Simulation summary

crystal & system & method & result \\
\hline
the transition state of the gas-phase ligand exchange SiH2(CH3)(N(CH3)2) + SiH4 → SiH3N(CH3)2 + SiH3CH3 & singlet path & ωB97X-D3(BJ) & d(Si–C) of the forming bond 2.15 angstrom; Mayer bond order of the incipient Si···C bond 0.57 \\
first transition state in the aqueous cleavage of the Si-C bond of SiF3-CH2Si(OH)3 (a cluster model of SiC or SiCO) by acid hydrolysis with H3O⁺ & 3 further explicit waters, etchant at 1 mol/L, associative path; at this point: Si-O forms and H transfer & B3LYP-D4/C-PCM & internuclear distance of the scissile Si–C bond to the leaving group 1.858 angstrom; magnitude of the imaginary wavenumber 193 cm^-1; incipient Si–O bond length 2.235 angstrom; bond angle between the attacking and departing groups 165 ° \\
intermediate in the aqueous cleavage of the Si-C bond of Si(OH)F2-CH3 (a cluster model of a low-k organosilicate) by H3PO4 & 3 further explicit waters, etchant at 1 mol/L, associative path; at this point: adduct & B3LYP-D4/C-PCM & internuclear distance of the scissile Si–C bond to the leaving group 1.854 angstrom \\
first transition state in the aqueous cleavage of the Si-C bond of SiF3-CH2Si(OH)3 (a cluster model of SiC or SiCO) by F⁻ & 3 further explicit waters, etchant at 1 mol/L, associative path; at this point: Si-O forms and H transfer & B3LYP-D4/C-PCM & internuclear distance of the scissile Si–C bond to the leaving group 1.815 angstrom; magnitude of the imaginary wavenumber 45 cm^-1; incipient Si–O bond length 3.327 angstrom; bond angle between the attacking and departing groups 80 ° \\
first transition state in the aqueous cleavage of the Si-C bond of Si(OH)F2-CH3 (a cluster model of a low-k organosilicate) by water (helped by NH3) & 3 further explicit waters, etchant at 1 mol/L, associative path; at this point: Si-O forms and H transfer & B3LYP-D4/C-PCM & internuclear distance of the scissile Si–C bond to the leaving group 1.859 angstrom; magnitude of the imaginary wavenumber 192 cm^-1; incipient Si–O bond length 2.073 angstrom; bond angle between the attacking and departing groups 87 ° \\
transition state of the gas-phase ligand exchange Mo(CH2CHCH2)Cp(CO)2 + SiH(CH3)3 → MoHCp(CO)2 + Si(CH2CHCH2)(CH3)3 & reaction path with spin multiplicity 1 & ωB97X-D3(BJ) & d(Si–C) of the forming bond 2.13 angstrom; Mayer bond order of the incipient Si···C bond 0.61 \\
first transition state in the aqueous cleavage of the Si-C bond of Si(OH)-CH2 at a corner of the cage Si4(CH2)6, whose other corners bear H (a cluster model of SiC) by water & 3 further explicit waters, in pure water, dissociative path; at this point: Si-C breaks and 3 H transfers & B3LYP-D4/C-PCM & internuclear distance of the scissile Si–C bond to the leaving group 2.060 angstrom; magnitude of the imaginary wavenumber 1157 cm^-1 \\
the first intermediate in the aqueous cleavage of the Si-C bond of SiH-CH2 at a corner of the cage Si4(CH2)6, whose other corners bear H (a cluster model of SiC) by acid hydrolysis with H3O⁺ & 3 further explicit waters, etchant at 1 mol/L, dissociative path; at this point: with the bond whole & B3LYP-D4/C-PCM & internuclear distance of the scissile Si–C bond to the leaving group 1.993 angstrom \\
aqueous Si(OH)-CH2 at a corner of the cage Si4(CH2)6, whose other corners bear H & before reaction begins at the bond denoted by the dash & B3LYP-D4/C-PCM & internuclear distance of the scissile Si–C bond to the leaving group 1.864 angstrom \\
SiF₃-C(SiH₃)₃ in an aqueous medium & before reaction begins at the bond denoted by the dash & B3LYP-D4/C-PCM & internuclear distance of the scissile Si–C bond to the leaving group 1.812 angstrom \\
the first transition state in the aqueous cleavage of the Si-C bond of SiF3-CH2OH (a cluster model of a low-k film, as made or after a plasma) by OH⁻ & 3 further explicit waters, etchant at 1 mol/L, associative path; at this point: Si-O forms and H transfer & B3LYP-D4/C-PCM & internuclear distance of the scissile Si–C bond to the leaving group 1.868 angstrom; magnitude of the imaginary wavenumber 76 cm^-1; incipient Si–O bond length 2.705 angstrom; bond angle between the attacking and departing groups 79 ° \\
gas-phase ligand-exchange reaction SiCl₂(CH₃)₂ + Al(CH₃)₃ → SiCl(CH₃)₃ + Al(CH₃)₂Cl & - & ωB97X-D3(BJ) & Si-C distance (new bond, first product) 1.86 angstrom; MBO of the newly formed Si–C bond in product 1 1.15; net atomic charge of Si in the first product by Hirshfeld partitioning 0.39 e; Al-Cl distance (new bond, second product) 2.11 angstrom; Al–Cl Mayer bond order in the second product (new bond) 1.14; q_Hirshfeld(Al) in product 2 0.58 e \\